We ran DFT-r2SCAN on Sc4GeAsS2 [No. 10] and found that its electrons per atom (filled shells, Sc 3d) is 1.8, its band centre from the Fermi level (filled shells, Sc 3d) is -3.11 eV, its electrons per atom (filled shells, Ge 4s) is 1.4, its band centre from the Fermi level (filled shells, Ge 4s) is -8.71 eV, its electrons per atom (filled shells, Ge 4p) is 3.4 and its band centre from the Fermi level (filled shells, Ge 4p) is -2.13 eV.
We ran DFT-r2SCAN on Ti8CO4 [No. 115] and found that its electrons per atom (filled shells, Ti 3d) is 2.8, its band centre from the Fermi level (filled shells, Ti 3d) is -2.24 eV, its electrons per atom (filled shells, C 2p) is 3.4, its band centre from the Fermi level (filled shells, C 2p) is -4.02 eV, its electrons per atom (filled shells, O 2p) is 4.9 and its band centre from the Fermi level (filled shells, O 2p) is -7.63 eV.
We ran DFT-r2SCAN on Li8AuIn2 [No. 166] and found that its electrons per atom (filled shells, Au 5d) is 9.9, its band centre from the Fermi level (filled shells, Au 5d) is -4.39 eV, its electrons per atom (filled shells, In 5s) is 1.4, its band centre from the Fermi level (filled shells, In 5s) is -5.40 eV, its electrons per atom (filled shells, In 5p) is 3.1 and its band centre from the Fermi level (filled shells, In 5p) is -1.51 eV.
When SrBi2Cu2O4Te2 [No. 139] is calculated with r2SCAN+rVV10, the electrons per atom (filled shells, Bi 6s) is 1.6, the band centre from the Fermi level (filled shells, Bi 6s) is -8.43 eV, the electrons per atom (filled shells, Bi 6p) is 1.6, the band centre from the Fermi level (filled shells, Bi 6p) is -3.26 eV, the electrons per atom (filled shells, Cu 3d) is 9.7 and the band centre from the Fermi level (filled shells, Cu 3d) is -2.78 eV.